- ReTe$_2$ (P-6m2): DFT (LDA) calculated bandgap energy 0.0 eV
- Zr2MoIn (P4/mmm): DFT (r2SCAN) ΔH$_f$ -0.3 eV atom⁻¹
- AlTiTa (P4/nmm): DFT-PBEsol (remark: without LO-TO splitting) highest optical phonon frequency at Γ 302 1/cm
- Eu$_2$Au$_4$ZnGaIn$_2$ (C222): SOGGA average volume per atom 21 A^3/atom
- Mg$_6$SnS$_8$ (Fm-3m): RS-DDH calculated lowest direct band-gap energy E$_{dir}$ 2.810 eV
- Ni$_2$Sn (Fd-3m): SevenNet-l3i5 (machine-learned potential) frequency of the lowest Γ-point optical mode (negative values denote imaginary frequencies) -63.43 1/cm
- Ni$_2$SnO$_4$ (Fd-3m): mBEEF (remark: not the ground state) orientationally averaged effective hole mass (harmonic average) 2.123 m_e, maximum local spin moment 1.663 Bohr magnetons
- CsGeSbI$_6$ (P312): DFT-PBEsol elastic modulus C$_{33}$ 10.19 GPa, elastic modulus C$_{44}$ 3.94 GPa, ν$_H$ 0.344, speed of sound (longitudinal, polycrystalline) 1.872 km/s, S-wave velocity of the polycrystalline material 0.913 km/s, Debye temperature Θ$_D$ from the average sound velocity 83.75 K
- AgCuAl$_4$ (P3m1): DFT (r2SCAN) unit cell dimension a 2.824 Å, length of lattice vector c 13.36 Å, density ρ 5.029 g/cm3, mean nearest-neighbour (NN) spacing 2.707 Å
- Na$_2$PdSe$_2$ (Cmc2$_1$): DFT-PBEsol ΔH$_f$ -0.8 eV atom⁻¹
- Nb$_4$B$_2$SnAs (P-6m2): rSCAN N(E) within ~0.2 eV of E$_F$ 0.373 states/eV per atom
- ordered Cd$_{0.2}$Zn$_{0.8}$Se$_{0.8}$Te$_{0.2}$ (Imm2): DFT-PBEsol (remark: doubtful) mean electronic dielectric constant ε$_∞$ 8.059, direction-averaged n(0) 2.839
- hexagonal TaB$_2$: optB88-vdW (remark: doubtful: it includes the strain energy of another functional's geometry) ΔH$_f$ -0.6 eV atom⁻¹; vs experiment: formation enthalpy -209.2 kJ/mol, or -0.7227 eV/atom (hexagonal, 298 K)
- ZnAl2Se4 (I-42m): MS1 ΔH$_f$ -0.9 eV atom⁻¹
- CaMg$_2$Sb$_2$ (P-3m1): DFT-PBEsol bulk modulus 43 GPa
- CdGa$_2$S$_4$ (P-42m): DFT (r2SCAN) unit cell dimension a 5.223 Å, length of lattice vector c 5.839 Å, density ρ 3.963 g/cm3, mean nearest-neighbour (NN) spacing 2.330 Å; vs experiment: CdGa2S4 (defect chalcopyrite, I-4): density 4.03 g/cm³